{"formula": "Ru(0001), with a quarter layer of O in hcp hollows (2×2)", "case": "surface Ru atom (bonded to O and 9 Ru, and to C of the adsorbate; 1.0 Å below the adsorbate-free surface's top heavy atom; one of 2 alike) beside intact adsorbed RuCpEt(CO)2, coverage 0.99 per nm²", "xc": "r2SCAN on r2SCAN+rVV10 geometries", "remark": "at best metastable, as a reacted form is lower", "net Bader charge of the ruthenium atom in the ground state [e]": 0.26, "net Bader charge of the core-ionized ruthenium atom, core-hole charge included [e]": -0.05}